First-principles data

single-layer Ga2S3 with an α-In2Se3-type structure (under +1% biaxial strain, relaxed from a polar initial structure, fourfold-coordinated metal at the bottom and sixfold-coordinated metal on top) was studied in DFT-r2SCAN (remark: not checked against measurements), where its lattice constant equals 3.644 Å, its thickness between its outer atomic planes equals 5.86 Å, its height of the middle anion above the metals' mean equals 0.327 Å, its out-of-plane 2D polarization (positive upward) equals -13.66 pC/m, its electrostatic potential step (vacuum above minus below) equals -1.543 V and its mean in-plane 2D stress (positive if tensile) equals 1.52 N/m.
the gas-phase dissociative electron attachment e⁻ + RhCp(CO)(N2) → RhCp(N2)⁻ + CO was studied in ωB97M-V//ωB97X-D3(BJ) (remark: not checked against measurements), where its thermochemical threshold energy at 0 K equals 0.96 eV.
S on O's site in monoclinic ZrO2 (P21/c) (charge +2, on the O site with 3 Zr at 2.05 to 2.16 Å, atom: O with 1 S at 1.70 Å and 3 Zr at 2.18 to 2.28 Å, 1.7 Å from the defect) was studied in DFT-r2SCAN, where its Bader charge of O (ground state) equals -1.19 e and its change in the Bader charge of O (from the perfect crystal) equals 0.11 e.
the reaction Al(acac)(CH3)* → Al(acac)* + CH3* on Cu(111) (acac: acetylacetonate) was studied in harmonic transition-state theory on RPBE//rev-vdW-DF2, where its log10 of the forward rate constant in s⁻¹ (200 °C) equals 1.1, its log10 of the forward rate constant in s⁻¹ (300 °C) equals 3.0, its log10 of the forward rate constant in s⁻¹ (400 °C) equals 4.4 and its log10 of the backward rate constant in s⁻¹ (300 °C, per site at unit coverages) equals 10.2.
The band of the antisymmetric C-H stretch of CH3 bonded to N (the 2nd highest in wavenumber of 3 such; one mode per cell) at the reacting site after the step O-H* + O-Hf(C5H5)(NMe2)2* → (O)2Hf(C5H5)(NMe2)* + HNMe2 (earlier: HfCp(NMe2)3 binds at O-H and loses NMe2 as HNMe2) on OH-terminated amorphous SiO2 (4.1 OH nm⁻²) (in-plane cell area of 1.5 nm²) was studied in DFT-PBEsol (remark: not checked against measurements; one small patch, and a learned potential made the glass; the product may have lower forms; rough, from few k-points), where its infrared intensity (per cell, summed over both in-plane directions) equals 17 km/mol.
Within optB88-vdW//rev-vdW-DF2, the reaction Co(iPr-amd)2* + O* → Co(CH3CH(CH2)NC(CH3)NCH(CH3)CH3)(iPr-amd)* + OH* on Co(0001) (iPr-amd: N,N'-diisopropylacetamidinate) (remark: the same calculation in rev-vdW-DF2 missed its lab check; the barrier may be far too high, as the path may not begin at the reactant's lowest pose) is found to have an activation barrier from the separately adsorbed reactants of 1.95 eV.
the gas-phase ion-pair formation e⁻ + TiF4(SMe2) → TiF3(SMe2)⁺ + F⁻ + e⁻ was studied in B2GP-PLYP-D3(BJ)//ωB97X-D3(BJ) (remark: not checked against measurements), where its thermochemical threshold energy at 0 K equals 8.98 eV.
the reaction of the [Ru(C3H2O4)(H2O)4]⁺ cation with the C3H2O4²⁻ dianion in water to produce [Ru(C3H2O4)2(H2O)2]⁻ plus 2 H2O (ligand, in any protonation state: malonate) was studied in LC-ωPBE-D3(BJ)/SMD//B3LYP-D4 with no outer waters (remark: the same calculation in ωB97M-V/SMD missed its lab check; the method's mean absolute error on like measurements is 8.8 log units), where its log10 of the binding constant at 25 °C equals 21.7.
dissociative electron ionisation of an isolated SnF3I molecule giving neutral SnF3, I⁺ and 2 outgoing electrons was studied in B2GP-PLYP-D3(BJ)//ωB97X-D3(BJ) (remark: not checked against measurements), where its thermochemical threshold energy at 0 K equals 12.79 eV.
The W_In defect in rhombohedral indium gallium zinc oxide (No. 160) (ordered structure, charge state +3, phonon-carrier scattering neglected, defect concentration 1×10²⁰ cm⁻³, directionally averaged) was studied in HSE06 (partly with r²SCAN force constants) + T-matrix and Boltzmann transport (remark: the same calculation in r2SCAN missed its lab check on dopants that give free carriers; the defect's scattering is probably a little low; the change in the bonds probably reaches beyond the atoms calculated; the real, disordered material conducts heat much less well), where its lattice thermal conductivity at 300 K (free paths limited by boundaries to 20 nm) equals 4.42 W/(m K), its lattice thermal conductivity at 300 K (free paths limited by boundaries to 100 nm) equals 6.75 W/(m K) and its lattice thermal conductivity at 300 K (free paths limited by boundaries to 1000 nm) equals 10.5 W/(m K).
the Ge atom at the [1-210]-axis symmetric tilt grain boundary on the (10-11) plane of hcp Ru (lowest-energy site, one solute atom per 0.66 nm²) was studied in DFT-r2SCAN, where its shortest Ge-Ru distance from the solute equals 2.54 Å, its Bader charge of the Ge solute equals 0.17 e and its Voronoi volume of the Ge solute equals 13.3 Å³.
the gas-phase ion-pair formation e⁻ + Al(GeH3)Cl2 → AlCl2⁻ + GeH3⁺ + e⁻ was studied in B2GP-PLYP-D3(BJ)//ωB97X-D3(BJ) (remark: not checked against measurements), where its thermochemical threshold energy at 0 K equals 8.62 eV.
Within PBEsol on HSE06 geometries, the Sc_i defect in diamond cubic silicon (No. 227) (charge +1, spin 1, about C3v symmetry, nucleus: Si with 4 Si at 2.34 to 2.45 Å and 1 Sc at 2.82 Å, 2.82 Å from the atom with the most spin, mean of 3 alike) (remark: the ground state is unsure) is found to have a net spin on the atom (in its Voronoi cell) of 0.087 electrons.
The Al_i defect in zinc blende silicon carbide (net charge +3 e) was studied in DFT-PBEsol, where its distance from Al to C (the 4 nearest C) equals 1.89 Å, its stretching force constant between Al and C (the 4 nearest C) equals 12.1 eV/Å², its distance from Al to Si (the 6 nearest Si) equals 2.37 Å and its stretching force constant between Al and Si (the 6 nearest Si) equals 9.3 eV/Å².
Within DFT-r2SCAN, Pd on Al's site at the top of the slip by [001] on (110) in RuAl (Pm-3m) (remark: this method probably overstates the magnetism) is found to have a Bader charge of Pd (on the site nearest the fault plane) of -0.32 e, a distance from Pd to its nearest atom (on the site nearest the fault plane) of 2.483 Å, a Bader charge of Pd (far from the fault) of -0.31 e and a distance from Pd to its nearest atom (far from the fault) of 2.605 Å.
Within ωB97M-V//ωB97X-D3(BJ), the gas-phase dissociative electron attachment e⁻ + Ru(C4H6)(CO)2 → Ru(CO)2⁻ + 1,3-C4H6 (ligand: butadiene) (remark: not checked against measurements) is found to have a thermochemical threshold energy at 0 K of 1.51 eV.
Within HSE06 on r²SCAN geometries, a Ga atom (neighbours O at 1.80, 1.84, 1.89 and 1.91 Å; nearest metal Ga at 2.88 Å; 3.98 Å from the defect) at interstitial H (charge 0; as H on metal; nearest metals Zn at 1.9 Å, Ga at 1.9 Å, Ga at 2.2 Å, Ga at 2.9 Å and Zn at 2.9 Å) in amorphous ternary oxide containing gallium and zinc in a mole ratio of 5 to 1 (remark: a learned potential made the glass; this form is never the stable one in HSE06) is found to have a net s spin on the atom (in its PAW sphere) of 0.002 electrons, a net p spin on the atom (in its PAW sphere) of 0.006 electrons and a net d spin on the atom (in its PAW sphere) of 0.003 electrons.
a free-standing (100) slab of polar orthorhombic (Pca21) HfO2 with 6 cation layers (c as the polar axis, adsorbate-free 1×2 supercell of area 51 Å² containing 2 Gd_Hf and 1 V_O, dopants in the first cation layer from the surface) was studied in PBEsol on r²SCAN+rVV10 geometries (remark: not checked against measurements; the doped film is only metastable), where its solution energy (taking up bixbyite Gd2O3 and giving off monoclinic HfO2) equals -0.014 eV per Gd and its change on doping in the vacuum-level step (face near the dopants minus far face) equals -0.96 eV.
SiCl3N(C(CH3)(NCH(CH3)2))(CH(CH3)2)* → iPr-amd* + SiCl3* on the Ni/Si-terminated NiSi(111) surface (iPr-amd: N,N'-diisopropylacetamidinate) was studied in harmonic transition-state theory on rev-vdW-DF2 (remark: this method missed its lab check on barriers; a lower, chelated state may have been missed; only an estimate, as no saddle converged), where its log10 of the forward rate constant in s⁻¹ (200 °C) equals 1.3, its log10 of the forward rate constant in s⁻¹ (300 °C) equals 3.4 and its log10 of the forward rate constant in s⁻¹ (400 °C) equals 4.8.
Within r²SCAN-D4//ωB97X-D3(BJ), gaseous V(O)H2⁻ (triplet, anion of: dihydridooxovanadium) (remark: the singlet is spin-contaminated, so the true gap is probably about twice this) is found to have an electronic energy of the singlet relative to the triplet of 0.19 eV.
Within a collision-limit estimate on ωB97M-V//PBE0-D3(BJ), the gas-phase reaction SiH2I2 → SiHI2 + H (remark: not checked against measurements) is found to have a log10 of an upper bound on the high-pressure rate constant in s⁻¹ (200 °C) of -23.2, a log10 of an upper bound on the high-pressure rate constant in s⁻¹ (300 °C) of -16.2 and a log10 of an upper bound on the high-pressure rate constant in s⁻¹ (400 °C) of -11.2.
The reaction [C2H6N]* + RuCp2 → C5H5* + [C2H6N]Ru(C5H5) (RuCp2 = bis(cyclopentadienyl)ruthenium) at a full inhibitor layer of bis(dimethylamino)dimethylsilane (bound by SiMe2(NMe2)2 → SiC4H12N* + C2H6N*; 1.1 per nm²) on bare TiN(100) surface (cell footprint 1.78 nm², gas pressure set to 10 Pa) was studied in transition-state theory on r²SCAN+rVV10 (remark: not checked against measurements; a structure isn't fully relaxed; an upper limit; assumes that the by-product leaves freely; from a constrained structure, not a true saddle; its electronic state is in doubt; the final products' energy is unknown; with estimated vibrations), where its log10 of the net rate per site in s⁻¹, ignoring competing reactions (150 °C) equals -34.4, its log10 of the net rate per site in s⁻¹, ignoring competing reactions (250 °C) equals -27.8 and its log10 of the net rate per site in s⁻¹, ignoring competing reactions (350 °C) equals -23.2.
Within B2GP-PLYP-D3(BJ)//ωB97X-D3(BJ), gaseous RuF(OH) (name: fluoro(hydroxo)ruthenium) (remark: not checked against measurements) is found to have a vertical ionization energy of 9.82 eV, a vertical electron affinity of 1.65 eV, an adiabatic electron affinity of 1.77 eV and an anion vertical detachment energy of 1.89 eV.
Within B3LYP-D4/C-PCM with no outer waters, the [Co(C6H6O7)(H2O)3] species in an aqueous medium (octahedral, quartet, ligand bound by 1 alcohol OH and 2 carboxyl O, protonated at carboxyl O and coordinated alcohol O; ligand, in any protonation state: citrate) is found to have a highest harmonic wavenumber of 3829 cm-1.